formula; space group; system; theory; density of states within about 0.4 eV of the Fermi level [states/eV per atom]
Ir6MoV; P-6m2; substitutional copper impurity at the iridium site (Cu_Ir) (site 2 of 2), 8.33% Cu; DFT (LDA); 0.627
In5Pd11; P2/m; neutral palladium vacancy (V_Pd) (site 6 of 7), 32-atom cell; optB88-vdW; 0.361
AlCuCaBa; R3m; -; DFT-r2SCAN; 0.849
Ta4Nb4AsP7; Cm; Mo substituting for Ta (site 2 of 4), 1 in 8; HISS; 0.202
IrTa3; Pm-3n; substitutional titanium impurity at the tantalum site (Ti_Ta), 1 in 24; DFT-r2SCAN; 0.474
C15 Cr2Ti; -; substitutional cobalt impurity at the chromium site (Co_Cr), 25% Co; TM; 1.130
AuBaGe; P213; -; DFT-HSE06; 0.394
Si4C3Sn; R3m; neutral silicon vacancy (V_Si) (next to 1 C), 32-atom cell; DFT-r2SCAN; 0.131